Q: What does r2SCAN+rVV10 give for the reaction B-C + HF → B-F + H-C of one molecule with one B-C bond in Si28B24N54C8H10 model of amorphous SiBCN with 8 at.% hydrogen (at one 1.55 Å bond picked for a low transition state, with the attacked B bonded to 2 N and 1 C, and the leaving C to 3 B and 1 Si at angles of 93°, 99° and 105° to the bond, in the product) (remark: the glass is a bond-switching model)?
A: The distance between the attacked B and the leaving C is 2.45 Å, the distance between the attacked B and the F of the molecule is 1.37 Å, the internuclear distance r from the transferred H to the F of the attacking molecule is 3.85 Å and the interatomic distance between the departing C and the migrating H is 1.12 Å.

Q: What does HSE06 hybrid DFT give for S adatom defect on a suspended 1T-ZrS2 monolayer (remark: the defect holds the carrier little better than the perfect sheet does; one charge is never the lowest in HSE06 (negative U); such values missed their lab check)?
A: The E(0/+) - E_VBM is 0.13 eV, the E_CBM - E(0/+) is 1.93 eV and the charge-state transition energy E(+1/0) on the absolute vacuum scale is -6.98 eV.

Task: estimate the LAK + Landauer transport result for the Σ25 (534)[11-2] symmetric tilt grain boundary in rock-salt TiN (remark: the same calculation in r2SCAN missed its lab check on pure metals' clean boundaries).
Answer: area-specific resistance 1.12 fΩ m², ⟨R⟩, average electron reflection probability 59.5 % and area-normalized Landauer conductance 0.5298 ×10¹⁵ S/m²

Q: What does r2SCAN on r2SCAN+rVV10 geometries give for La substituting for Hf at the 180° domain wall on (100) in ferroelectric orthorhombic (Pca2_1) HfO2 (same tetragonal distortion in both domains, no polar-layer offset, q = -1, defect at nonpolar parent coordinates (0, 0, 0), 51 Å² of DW per defect) (remark: not checked against measurements; the wall slides freely from some places; the fixed cell favours places midway through a step; uncorrected for its images' field, which can attract the wall)?
A: The E_b to the domain wall (positive if attractive) is 0.185 eV.